Compound, Space group, Theory, Result
MgZnS2, I-42d, r2SCAN meta-GGA, maximum zone-center phonon frequency without the nonanalytic correction 356 cm⁻¹; Raman shift of the strongest line from 120 to 400 cm⁻¹ 146 cm⁻¹; absolute Raman efficiency of the dominant line in the 120–400 cm⁻¹ window 18.6 10⁻⁹ per cm and steradian; total Raman scattering efficiency in the 120–400 cm⁻¹ range (excluding LO modes) 44.5 10⁻⁹ per cm and steradian; area of the dominant Raman band in the 120–400 cm⁻¹ window normalised to the whole-spectrum area 40 %
Cs4(N3)3Br, P42/mmc, r2SCAN meta-GGA, maximum zone-center phonon frequency without the nonanalytic correction 2119 cm⁻¹; Raman shift of the strongest line from 120 to 400 cm⁻¹ 126 cm⁻¹; absolute Raman efficiency of the dominant line in the 120–400 cm⁻¹ window 338.3 10⁻⁹ per cm and steradian; total Raman scattering efficiency in the 120–400 cm⁻¹ range (excluding LO modes) 620.2 10⁻⁹ per cm and steradian; area of the dominant Raman band in the 120–400 cm⁻¹ window normalised to the whole-spectrum area 29 %
tetragonal BiAlSeCl4, "I-4, #82", r2SCAN+rVV10, maximum zone-center phonon frequency without the nonanalytic correction 520 cm⁻¹; Raman shift of the strongest line from 120 to 400 cm⁻¹ 194 cm⁻¹; absolute Raman efficiency of the dominant line in the 120–400 cm⁻¹ window 300.9 10⁻⁹ per cm and steradian; total Raman scattering efficiency in the 120–400 cm⁻¹ range (excluding LO modes) 1130.2 10⁻⁹ per cm and steradian; area of the dominant Raman band in the 120–400 cm⁻¹ window normalised to the whole-spectrum area 11 %
cubic LaPd3B, "Pm-3m, #221", r2SCAN meta-GGA, maximum zone-center phonon frequency without the nonanalytic correction 391 cm⁻¹; lowest optical phonon frequency -66 cm⁻¹
tetragonal HfH2, -, r2SCAN meta-GGA, maximum zone-center phonon frequency without the nonanalytic correction 1414 cm⁻¹; lowest optical phonon frequency 1022 cm⁻¹; ν(H) for oscillation in unison with its own images 1191 cm⁻¹
rhombohedral ZnTiWO6, "R3, #146", r2SCAN meta-GGA, maximum zone-center phonon frequency without the nonanalytic correction 925 cm⁻¹; Raman shift of the strongest line from 120 to 400 cm⁻¹ 226 cm⁻¹; absolute Raman efficiency of the dominant line in the 120–400 cm⁻¹ window 1852.7 10⁻⁹ per cm and steradian; total Raman scattering efficiency in the 120–400 cm⁻¹ range (excluding LO modes) 7806.1 10⁻⁹ per cm and steradian; area of the dominant Raman band in the 120–400 cm⁻¹ window normalised to the whole-spectrum area 19 %
cubic CsTlThCl6, "F-43m, #216", r2SCAN+rVV10, maximum zone-center phonon frequency without the nonanalytic correction 316 cm⁻¹
tetragonal SrTl2In2, "I4/mmm, #139", r2SCAN meta-GGA, maximum zone-center phonon frequency without the nonanalytic correction 167 cm⁻¹; lowest optical phonon frequency 23 cm⁻¹; ν(Sr) for oscillation in unison with its own images 52 cm⁻¹
rhombohedral Li2ZrTeO6, "R3, #146", r2SCAN+rVV10, maximum zone-center phonon frequency without the nonanalytic correction 814 cm⁻¹; Raman shift of the strongest line from 120 to 400 cm⁻¹ 368 cm⁻¹; absolute Raman efficiency of the dominant line in the 120–400 cm⁻¹ window 118.8 10⁻⁹ per cm and steradian; total Raman scattering efficiency in the 120–400 cm⁻¹ range (excluding LO modes) 201.8 10⁻⁹ per cm and steradian; area of the dominant Raman band in the 120–400 cm⁻¹ window normalised to the whole-spectrum area 18 %
Ca2PdC3, P-3m1, r2SCAN meta-GGA, maximum zone-center phonon frequency without the nonanalytic correction 1453 cm⁻¹; lowest optical phonon frequency 33 cm⁻¹; phonon ω_rms 699 cm⁻¹
BaMg3Rh2, P4/nmm, r2SCAN meta-GGA, maximum zone-center phonon frequency without the nonanalytic correction 328 cm⁻¹; lowest optical phonon frequency 16 cm⁻¹; ν(Ba) for oscillation in unison with its own images 39 cm⁻¹
trigonal DyAl2Si2, "P-3m1, #164", r2SCAN meta-GGA, maximum zone-center phonon frequency without the nonanalytic correction 385 cm⁻¹; lowest optical phonon frequency 153 cm⁻¹; phonon ω_rms 258 cm⁻¹
monoclinic RbSbCl2F4, "C2/m, #12", r2SCAN meta-GGA, maximum zone-center phonon frequency without the nonanalytic correction 605 cm⁻¹; Raman shift of the strongest line from 120 to 400 cm⁻¹ 325 cm⁻¹; absolute Raman efficiency of the dominant line in the 120–400 cm⁻¹ window 59.3 10⁻⁹ per cm and steradian; total Raman scattering efficiency in the 120–400 cm⁻¹ range (excluding LO modes) 107.9 10⁻⁹ per cm and steradian; area of the dominant Raman band in the 120–400 cm⁻¹ window normalised to the whole-spectrum area 25 %
fergusonite LuNbO4, C2/c, r2SCAN meta-GGA, maximum zone-center phonon frequency without the nonanalytic correction 812 cm⁻¹; Raman shift of the strongest line from 120 to 400 cm⁻¹ 324 cm⁻¹; absolute Raman efficiency of the dominant line in the 120–400 cm⁻¹ window 274.1 10⁻⁹ per cm and steradian; total Raman scattering efficiency in the 120–400 cm⁻¹ range (excluding LO modes) 615.9 10⁻⁹ per cm and steradian; area of the dominant Raman band in the 120–400 cm⁻¹ window normalised to the whole-spectrum area 19 %
CsC8, P6/mmm, r2SCAN meta-GGA, maximum zone-center phonon frequency without the nonanalytic correction 1457 cm⁻¹; lowest optical phonon frequency 47 cm⁻¹; phonon ω_rms 937 cm⁻¹
SnBrF, Pnma, r2SCAN+rVV10, maximum zone-center phonon frequency without the nonanalytic correction 317 cm⁻¹; Raman shift of the strongest line from 120 to 400 cm⁻¹ 159 cm⁻¹; absolute Raman efficiency of the dominant line in the 120–400 cm⁻¹ window 1739.8 10⁻⁹ per cm and steradian; total Raman scattering efficiency in the 120–400 cm⁻¹ range (excluding LO modes) 2238.4 10⁻⁹ per cm and steradian; area of the dominant Raman band in the 120–400 cm⁻¹ window normalised to the whole-spectrum area 55 %
tetragonal LaNiSb2, "P4/nmm, #129", r2SCAN meta-GGA, maximum zone-center phonon frequency without the nonanalytic correction 203 cm⁻¹; lowest optical phonon frequency -36 cm⁻¹
Ca2CuH6, I4/mmm, r2SCAN meta-GGA, maximum zone-center phonon frequency without the nonanalytic correction 1558 cm⁻¹; lowest optical phonon frequency 135 cm⁻¹; ν(H) for oscillation in unison with its own images 987 cm⁻¹
tetragonal LiSrHF2, "P4/mmm, #123", r2SCAN meta-GGA, maximum zone-center phonon frequency without the nonanalytic correction 1151 cm⁻¹; frequency ω of the phonon with the highest infrared intensity 621 cm⁻¹; relative contribution of the strongest band to the total infrared intensity 43 %; IR intensity of the strongest mode 1443 km/mol per formula unit; total IR intensity per unit volume 60.97 km/mol per Å³
hexagonal ZrP, "P63/mmc, #194", r2SCAN meta-GGA, maximum zone-center phonon frequency without the nonanalytic correction 379 cm⁻¹; lowest optical phonon frequency 107 cm⁻¹; phonon ω_rms 254 cm⁻¹
trigonal K3PtH6, "P-3m1, #164", r2SCAN meta-GGA, maximum zone-center phonon frequency without the nonanalytic correction 2071 cm⁻¹; lowest optical phonon frequency 31 cm⁻¹; ν(H) for oscillation in unison with its own images 1261 cm⁻¹
NiSi4, P-3m1, r2SCAN meta-GGA, maximum zone-center phonon frequency without the nonanalytic correction 489 cm⁻¹; lowest optical phonon frequency 84 cm⁻¹; phonon ω_rms 319 cm⁻¹
hexagonal SrPd9Sb2P3, "P-62m, #189", r2SCAN meta-GGA, maximum zone-center phonon frequency without the nonanalytic correction 286 cm⁻¹; lowest optical phonon frequency 26 cm⁻¹; ν(Sr) for oscillation in unison with its own images 119 cm⁻¹
hexagonal Li4SrPt, "P6/mmm, #191", r2SCAN meta-GGA, maximum zone-center phonon frequency without the nonanalytic correction 459 cm⁻¹; lowest optical phonon frequency 53 cm⁻¹; ν(Sr) for oscillation in unison with its own images 76 cm⁻¹